With revTPSS, we obtain for a (110)-oriented rock salt magnesia surface (10.5 Å thin film) an electron affinity of 2.40 eV. In the lab, MgO (Fm-3m) shows an electron affinity of 0.85 eV.
With PBE+D3(BJ), we obtain for TiSSe [R3m] (remark: doubtful) a density of states within about 0.2 eV of the Fermi level of 0.314 states/eV per atom.
With MACE-MPA-0 (machine-learned potential), we obtain for the (001) surface of monoclinic hafnium titanate (HfTiO$_4$) [C2/m] (7.2 Å thin film) a surface energy of 0.76 J/m².
Calculations on a sheet of rhombohedral Sb2Se3 [R-3m] (1 layer) with PBE+D3 (remark: doubtful: it includes the strain energy of another functional's geometry) yield a formation energy of -0.21 eV per atom.
With PET-OMat-S (machine-learned potential), we obtain for Sn substituting for Bi in GeBi2Te4 [R-3m] (1 in 8) (remark: doubtful: it includes the strain energy of another functional's geometry) a substitution energy of -0.11 eV.
With PBEsol, we obtain for cubic CuGaAl [F-43m] a formation energy of -0.15 eV per atom.
Calculations on a (11-20) thin film of yttrium diboride (YB$_2$) (approx. thickness 10 Å, Hf instead of the outermost Y) with LDA yield a density of states within about 0.2 eV of the Fermi level of 0.553 states/eV per atom.
Calculations on a neutral vacancy on the O sublattice (5-fold site) in orthorhombic calcium iridate (CaIrO$_3$) [Cmcm] (supercell size: 30 atoms, reference: pure elements) with MACE-MPA-0 (machine-learned potential) yield a formation energy of 3.48 eV.
Calculations on a (100)-oriented monoclinic Li$_3$AlGa$_2$O$_6$ surface [C2/m] (12.6 Å thin film) with MACE-MPA-0 (machine-learned potential) yield a surface energy of 1.75 J/m².
With r2SCAN, we obtain for rhombohedral MgHgSeTe [R3m] a lattice constant a of 4.448 Å and a lattice constant c of 21.67 Å.
Calculations on a nanosheet of monoclinic PdNb$_2$S$_6$ [C2/m] (1 ML) with rev-vdW-DF2 yield a density of states within about 0.2 eV of the Fermi level of 0.172 states/eV per atom.
With PBE, we obtain for a (11-20)-oriented rhombohedral Zn$_5$S$_2$Se$_2$Te surface [R3m] (8.1 Å thin film) an ionization potential of 5.55 eV.